* gaseous methanesulfonic acid (MeSO3H), S atom (bonded to 3 O and C), molecule in isolation: r2SCAN on r2SCAN+rVV10 geometries Bader charge on S in the ground state 3.16 e, final-state partial charge on S from Bader analysis, including the charge of the core hole 2.34 e
* zinc oxide, defect pair of the zinc self-interstitial and a substitutional sulfur impurity at the oxygen site (Zn(i)–S(O)), charge +2, atom: S with 5 Zn at 2.28 to 2.40 Å, part of the defect: r2SCAN meta-GGA ground-state Bader charge of S -0.95 e
* α-cristobalite SiO2(101) with 4.9 single silanols per nm², S atom (in a molecule with no bond to the surface; bonded to H and C; accepting an H bond from O) of intact adsorbed PhSH, coverage 0.61 per nm²: r2SCAN on r2SCAN+rVV10 geometries Bader charge on S in the ground state 0.07 e, final-state partial charge on S from Bader analysis, including the charge of the core hole -0.01 e, ΔN_Bader of the adsorbate (core-hole state minus ground state, overestimates charge transfer) 0.08
* germanium (#194), substitutional sulfur atom occupying the germanium site at the (0001) stacking fault of type I3 (T2), in the q = 0 charge state: r2SCAN (VASP) Bader charge of S at the site nearest the fault plane -0.8 e, closest sulfur–germanium contact at the position nearest the plane of the fault 2.365 Å, off-center displacement of S at the site closest to the fault plane 1.08 Å, net atomic charge of S from Bader analysis, far from the fault -0.7 e, minimum S–Ge distance far from the fault plane 2.543 Å, off-center displacement of S far from the fault 0.01 Å
* pristine Rh(111), S atom (bonded to 2 O, and to 2 Rh of the surface) of intact adsorbed SO2, at a coverage of 1.01/nm²: r2SCAN on r2SCAN+rVV10 geometries Bader charge on S in the ground state 1.92 e, final-state partial charge on S from Bader analysis, including the charge of the core hole 1.35 e, ΔN_Bader of the adsorbate (core-hole state minus ground state, overestimates charge transfer) 1.00
* AlIr (#221), sulfur trapped by the aluminum vacancy, S adjacent to 6 Ir and 2 Al: r2SCAN meta-GGA (remark: the real crystal is probably full of vacancies, unlike this ideal one) net Bader charge of sulfur -0.50 e, S Bader volume 13.6 Å^3
* amorphous HfO2 surface with OH at an areal density of 6.7 nm⁻², S atom (bonded to H and C, and to Hf of the surface) of intact adsorbed HexSH, at a coverage of 0.84/nm²: r2SCAN on r2SCAN+rVV10 geometries (remark: one small patch, and a learned potential made the glass) Bader charge on S in the ground state -0.07 e, final-state partial charge on S from Bader analysis, including the charge of the core hole -0.12 e, ΔN_Bader of the adsorbate (core-hole state minus ground state, overestimates charge transfer) 0.18
* SiC (P63mc), S on C's site at the single Shockley stacking fault (3,1) on (0001), 4H polytype, Zhdanov numbers counted towards the Si face, charge 0: r2SCAN (VASP) Bader charge of S at the site nearest the fault plane -1.6 e, closest sulfur–silicon contact at the position nearest the plane of the fault 2.203 Å, off-center displacement of S at the site closest to the fault plane 0.02 Å, net atomic charge of S from Bader analysis, far from the fault -1.6 e, minimum S–Si distance far from the fault plane 2.162 Å, off-center displacement of S far from the fault 0.07 Å
* copper (#225), interstitial sulfur atom (S(i)), S at its preferred site, with 6 Cu in its coordination shell: r2SCAN meta-GGA net Bader charge of sulfur -0.73 e, S Bader volume 13.4 Å^3
* bare Ir(111), S atom (bonded to 3 Ir of the surface) of reacted H2S (split into S (on Ir) and 2 × H (on Ir)), coverage 0.98 per nm²: r2SCAN on r2SCAN+rVV10 geometries (remark: other products may be lower) Bader charge on S in the ground state -0.19 e, final-state partial charge on S from Bader analysis, including the charge of the core hole -0.29 e, ΔN_Bader of the adsorbate (core-hole state minus ground state, overestimates charge transfer) 1.09
* molybdenite (molybdenum disulfide) (#194), defect pair of a substitutional nitrogen impurity at the sulfur site and a substitutional nitrogen impurity at the sulfur site (N(S)–N(S)), 2H polytype, at the measured lattice, charge 0, atom: S with 3 Mo at 2.40 Å, 5.3 Å from the defect: r2SCAN meta-GGA ground-state Bader charge of S -0.63 e, change in S Bader charge relative to the perfect crystal 0.00 e
* O-terminated TiN(111) (1 ML of O on the sites of the next N layer, with H on one third of the O atoms), S atom (in CH3O3S, which has no bond to the surface; bonded to 3 O and C; accepting an H bond from O) of reacted MeSO3H (split into CH3O3S (with no bond to the surface) and H (on O)), at a coverage of 1.08/nm²: r2SCAN on r2SCAN+rVV10 geometries (remark: an idealized termination; other products may be lower) Bader charge on S in the ground state 3.22 e
* CdTe (F-43m), S on Te's site at the coherent twin boundary on (111), a rotation twin, charge 0: r2SCAN meta-GGA Bader charge of S at the site nearest the fault plane -0.94 e, dNN(S), site closest to fault plane 2.603 Å, net atomic charge of S from Bader analysis, far from the fault -0.93 e, shortest bond length of S in the bulk-like region away from the fault 2.602 Å, relaxation volume far from the fault -22.8 Å^3
* Si(100)-(2×1):H with H–Si–Si–H dimers, S atom (in F4S, which has no bond to the surface; bonded to 4 F) of reacted SF6 (split into F4S (with no bond to the surface) and 2 × F (on Si)), at a coverage of 0.85/nm²: r2SCAN on r2SCAN+rVV10 geometries (remark: other products may be lower; less sure, as electrons probably drifted into a level that the hole pulls down; a charge-transfer final state, so the main line may lie higher) final-state partial charge on S from Bader analysis, including the charge of the core hole 2.04 e, ΔN_Bader of the adsorbate (core-hole state minus ground state, overestimates charge transfer) 0.60
* cobalt (#194), cleavage fracture on a (0001) plane decorated with S_Co substitutional defects, 4.78 S atoms/nm² (1 per 4 primitive in-plane cells), charge-neutral supercell, cleavage plane between atomic layers 1.98 Å apart, S in the crystal prior to cleavage: DFT (PBEsol) net Bader charge of sulfur -0.62 e, minimum S-Co distance 2.2 Å, S magnetic moment 0.02 Bohr magnetons, out-of-plane expansion at the sheet 0.05 Å
* bare NiSi(010), in the setting Pnma, whose b is the shortest axis, S atom (in F3S; bonded to 3 F, and to Ni of the surface) of reacted SF6 (split into F3S (on Ni) and 3 × F (on Si)), coverage 0.89 per nm²: r2SCAN on r2SCAN+rVV10 geometries (remark: the thin slab distorts; the surface is metastable, as it has a lower form; other products may be lower) Bader charge on S in the ground state 2.07 e, final-state partial charge on S from Bader analysis, including the charge of the core hole 1.32 e, ΔN_Bader of the adsorbate (core-hole state minus ground state, overestimates charge transfer) 1.17